## cubic ordered In0.75Al0.25As (P-43m, No. 215), substitutional calcium on the indium site, chemically ordered alloy, elemental reservoirs (Δμi = 0 for all species)
DFT-HSE06 results
remark: not checked against measurements
formation energy with the Fermi level at midgap: -0.08 eV
equilibrium charge state for a mid-gap Fermi level: -1 e
E_f(q = -1, EF = E_VBM): 0.43 eV

## CH3OH* dissociation into CH2OH* + H* on the Ir(211) surface at an acac coverage of 1.6 nm⁻², 1.82 nm² cell, acac: acetylacetonate
rev-vdW-DF2 results
remark: not checked against measurements; the layer has a lower arrangement that the search missed; the search may have missed a lower arrangement of the layer
reaction energy relative to isolated adsorbed species, without coadsorbate interactions: -0.55 eV

## Nb(CH3)3Cl2 on N(CH3)2-covered, Si-terminated NbSi2(10-12) (N(CH3)2 coverage 3.3 nm⁻²), A = 1.53 nm²
RPBE//rev-vdW-DF2 results
remark: the search may have missed a lower arrangement of the layer; a rough estimate, and no saddle; the path's top lies elsewhere
penetration energy of the molecule through the preadsorbed layer vs. gas phase: 3.27 eV

## Ge-on-Hf substitutional defect near the amorphous HfO2/amorphous SiO2 heterointerface, at a depth of 0.1 Å in amorphous HfO2 from interface 2, 7-fold coordinated by O
DFT-HSE06 results
remark: one site in one model
total spin magnetization in charge state +1: 1 μ_B
shortest bond distance from the Ge atom, to a neighbouring O, charge state +1: 1.725 Å
q_IAO(Ge), charge state +1: 1.64 e
largest Hirshfeld atomic magnetic moment, on O, in charge state +1: 0.56 μ_B

## O vacancy in the near-interface region of SiO2 on strained Si0.75Ge0.25(110) (matched to Si), at a depth of 3.4 Å in amorphous SiO2 from interface 2, 2-fold coordinated by Si
DFT-r2SCAN results
remark: one site in one model; the carrier is trapped on other atoms nearby; its rebonding leaves an atom further out short of a bond; the same calculation in HSE06 missed its lab check
effective Hubbard correlation energy U of the defect at charge +1: -1.21 eV

## 2H-MoS2 (P63/mmc) with a substitutional Br_S density of 3.7×10²⁰ cm⁻³ (1% of the S sublattice), bulk layered host, neutral dopants in periodic supercell geometry, lattice held at undoped r2SCAN+rVV10 values, site sym. m, w/o SOC
TASK on r2SCAN+rVV10 geometries results
remark: not checked against measurements; another form is close in energy, and other methods may prefer it
change in VBM energy due to doping, with the host atom cores as reference: -0.006 eV
VBM spectral weight: 99 %
Br share of the VB edge: 0.1 %
VBM spin splitting (minority − majority): 0.013 eV
host-core-aligned shift of the conduction band minimum (CBM) with doping: -0.018 eV
unfolded weight at the conduction band edge Ec: 66 %

## reaction Si(CH3)2(N(CH3)2)(OH)(g) + H2O(g) → Si(CH3)(N(CH3)2)(OH)2(g) + CH4(g)
ωB97X-D3(BJ) results
activation entropy ΔS‡ at 298 K and 1 bar for the singlet pathway from isolated reactants: -179.0 J/(mol K)
ZPE correction to the singlet barrier height measured from the isolated reactants: 2.9 kJ/mol

## SnSe2-supported ZrSSe layer (S-Zr-Se bottom to top) in AbC BcA registry, site letters run upward, cations lowercase and anions uppercase, layers constrained to equal in-plane lattice constants
optB86b-vdW results
remark: not checked against measurements
dipole potential step (upper vacuum relative to lower vacuum): -8.9 mV
wavenumber of the rigid-layer shear mode: 11.1 cm⁻¹
ω_LBM (rigid layers): 29.4 cm⁻¹

## initially clean GaN(10-10) with 9.1 adsorbed HBr molecules per nm², cell area 0.99 nm²
r2SCAN+rVV10 results
remark: a rebuilt layer, which a real surface needn't reach
avg. Bader partial charge prior to modification, surface N binding 1 added H: -1.60 e
mean net atomic charge (Bader) after modification, surface N with 1 added H neighbors: -1.52 e
pre-modification average N–Ga back-bond distance (bonds that remain unbroken) at surface N sites that bind 1 added H: 1.873 Å
dbb(N–Ga), mean over intact back bonds, after modification, surface N bonded to 1 added H: 1.929 Å

## zinc blende SiC, substitutional magnesium on the silicon site, 3C polytype, charge +1, spin 3/2, about Td symmetry, nucleus: Si with 4 C at 1.86 to 1.89 Å, 1.86 Å from the atom with the most spin, mean of 12 alike
DFT-HSE06 results
remark: the isotropic part lacks core polarization
smallest-magnitude principal value of the ²⁹Si hyperfine tensor: 7.80 MHz
²⁹Si A-tensor principal component of second-largest magnitude: 8.80 MHz
largest-magnitude principal component of A(²⁹Si): 9.18 MHz

## interstitial H in amorphous In-Ge oxide (In:Ge = 5:1), mean over sites
HSE06 + transition-state theory with r2SCAN prefactors results
remark: a learned potential made the glass; not checked against measurements
log10 proton-transfer rate constant (s⁻¹) at 100 °C, O–H···O → O···H–O, lowest-barrier hop, q = +1: 5.6
log10 proton-transfer rate constant (s⁻¹) at 250 °C, O–H···O → O···H–O, lowest-barrier hop, q = +1: 7.6

## first TS of Si-N bond scission by the HF2⁻ ion in aqueous solution (SiF3-NHSiH3 cluster model of silicon nitride), 4 further explicit waters, etchant at 1 mol/L, associative path; at this point: Si-F forms and H transfer
B3LYP-D4/C-PCM results
Si–N_LG distance (LG: leaving group): 1.677 Å
modulus of the imaginary frequency ωi: 100 cm⁻¹
Si···F distance for the bond being formed: 2.382 Å
forming bond–leaving group bond angle: 81 degrees

## amorphous InGaZnO_x (In/Ga/Zn molar ratio 4/1/1), O atom (bonded to 3 In and 1 Zn at 1.94 to 2.43 Å), defect-free quenched configuration #6
LAK on r2SCAN geometries results
remark: such values missed their lab check; a learned potential made the glass
nuclear quadrupole coupling constant C_Q of ¹⁷O: 4.85 MHz

## amorphous In3GaZn2O8 capped with amorphous HfO2, O atom (bonded to 2 Hf at 1.97 to 2.04 Å and 1 Zn at 2.08 Å; 2.5 Å from the defect's centre; 1.6 Å into the amorphous HfO2 from the interface) at interstitial O (charge -2; 0.7 Å into the amorphous HfO2 from the interface) in a stack
PBEsol ΔSCF on HSE06 geometries results
remark: atoms' shifts narrowly missed their lab check; one small model of the interface; includes a wider rearrangement of the stack
O 1s BE shift vs. the same atom without the defect: -0.37 eV
O 1s binding-energy shift excluding final-state screening, vs. the same atom with no defect: -0.45 eV
contribution of final-state screening to the oxygen 1s XPS shift compared with the same atom without the defect: 0.08 eV

## amorphous-phase As2Se3, reaction As-Se + HCl → As-Cl + H-Se of one molecule with one As-Se bond, at one 2.4 Å bond picked as typical, with the attacked As bonded to 3 Se, and the leaving Se to 1 Se and 1 As at an angle of 97° to the bond
r2SCAN+rVV10 results
remark: this method missed its lab check on reaction energies; a learned potential made the glass; includes a lasting rearrangement of the glass
reaction energy ΔE referenced to the isolated molecule and the bare glass, negative if favorable: 0.30 eV

## monoclinic ZrO2 (P21/c), Ge on Zr's site next to Nb on Zr's site, in its lowest form at each charge
DFT-HSE06 results
remark: not checked against measurements
relaxation volume (charge state +1, electron reservoir at the VBM): -7.6 Å^3
defect relaxation volume in charge state +1 at EF = E_CBM: -8.2 Å^3
dΔE_f/dε for (001) in-plane biaxial strain (positive in tension), q = +1, εF = 0 at the VBM: 313 meV/%
slope of defect formation energy vs. tensile strain, uniaxial stress along [100], charge +1, Fermi level at the valence band edge: 103 meV/%

## baddeleyite-type HfO2, niobium–fluorine complex (Nb_Hf–F_i), charge +1, spin 1/2, about C1 symmetry, nucleus: Hf with 7 O at 2.04 to 2.24 Å, 4.23 Å from the atom with the most spin
DFT-HSE06 results
remark: the isotropic part lacks core polarization
smallest-magnitude principal value of the ¹⁷⁷Hf hyperfine tensor: 8.00 MHz
¹⁷⁷Hf A-tensor eigenvalue of intermediate magnitude: 8.07 MHz
¹⁷⁷Hf A-tensor eigenvalue of largest magnitude: 15.2 MHz

## hexagonal Ti5Si3 (P63/mcm, No. 193), substitutional cadmium on the silicon site, rich limits from the elemental reference phases or the onset of spontaneous vacancy formation, neglecting secondary compound phases
DFT-r2SCAN results
remark: not checked against measurements
solution energy of Cd under Ti-rich conditions, relative to bulk Cd: 0.83 eV
solution energy of Cd under Si-rich conditions, relative to bulk Cd: 3.00 eV

## (2×1)-reconstructed silicon (100) surface with one fluorine atom bonded to each dimer atom, one impact of a neutral 25 eV Ne atom, normal incidence, impact parameter 1.31 Å to Si (2.5 Å below the top) and 0.63 Å to another Si (3.9 Å below the top), slab at 0 K, depths below the host's highest atom, negative above it
r2SCAN molecular dynamics results
remark: one trajectory, not a mean
projectile–nearest-atom separation at 26.3 fs: 2.37 Å
projectile–nearest-atom separation at 30.7 fs: 1.87 Å
projectile–nearest-atom separation at 45.9 fs: 1.30 Å
projectile–nearest-atom separation at 69.8 fs: 2.07 Å
projectile–nearest-atom separation at 214.7 fs: 2.03 Å
projectile–nearest-atom separation at 343.7 fs: 2.42 Å

## Mo atom inserted into amorphous La2Si2O7, defect charge +4, energetically preferred site of each cell, arithmetic mean over cells
DFT-r2SCAN results
remark: this method missed its lab check; a learned potential made the glass
minimum interatomic distance to Mo: 1.79 Å

## SiHCl3* → SiHCl2* + Cl*, Ni/Si-terminated NiSi(111), 1.9 acac nm⁻² precoverage, 1.54 nm² cell, acac: acetylacetonate
harmonic transition-state theory on optB88-vdW//rev-vdW-DF2 results
remark: the same calculation in rev-vdW-DF2 missed its lab check on clean surfaces' barriers; the path may rise further; only an estimate, as no saddle converged
log10(k1/s⁻¹), forward step, T = 200 °C: 6.6
log10(k1/s⁻¹), forward step, T = 300 °C: 7.5
log10(k1/s⁻¹), forward step, T = 400 °C: 8.1
log₁₀(k_−1/s⁻¹), reverse step, per site with θ = 1 for each reacting adsorbate, T = 300 °C: -2.2
log10 of the probability of reaction per impinging gas molecule at 300 °C, provided the layer does not block it: -3.3

## gaseous Cu(acac)(C2H4), name: (acetylacetonato)(ethylene)copper
G0W0@ωB97X-D3(BJ)//ωB97X-D3(BJ) results
remark: not checked against measurements
binding energy of occupied level 19, counted from the highest, with levels of like energy grouped: 16.5 eV
binding energy of occupied level 20, counted from the highest, with levels of like energy grouped: 17.2 eV
binding energy of occupied level 21, counted from the highest, with levels of like energy grouped: 18.9 eV
binding energy of occupied level 22, counted from the highest, with levels of like energy grouped: 19.9 eV
binding energy of occupied level 23, counted from the highest, with levels of like energy grouped: 22.2 eV
binding energy of occupied level 24, counted from the highest, with levels of like energy grouped: 23.6 eV

## cubic Y2O3 (Ia-3, No. 206), germanium–nitrogen complex (Ge_Y–N_O), charge +3, spin 1/2, on the Y site with 6 O at a mean 2.28 Å, about C1 symmetry, nucleus: Y with 6 O at 2.20 to 2.42 Å, 3.27 Å from the atom with the most spin
PBEsol on HSE06 geometries results
remark: the isotropic part lacks core polarization
A_iso(⁸⁹Y): -7.21 MHz
⁸⁹Y dipolar hyperfine coupling constant T (A∥ = A_iso + 2T): -0.99 MHz

## Ta substituting for Al at the Σ3 (112)[1-10] symmetric tilt grain boundary in RhAl with the CsCl structure, 0.87 nm² per solute atom
DFT-r2SCAN results
remark: not checked against measurements
E_seg at the most stable segregation site, relative to a substitutional site in bulk RhAl (negative if bound): -0.69 eV